DFT results

When a (110) slab of RuOsP4 (space group P2/m) (5.0 Å film) is calculated with HLE17 (remark: doubtful), the work function is 5.7 eV. When a (100) slab of NiPd2VGe2 (space group P2_1/m) (18.6 Å film) is calculated with optPBE-vdW, the work function is 4.8 eV. We ran r²SCAN+rVV10 on a (100) slab of Ni2CaSiAs (space group I4mm) (4.0 Å film) and found that its work function is 4.1 eV. When the (10-11) surface of Pt4Ag (space group R-3m) (9.5 Å film) is calculated with r²SCAN, the work function is 5.3 eV.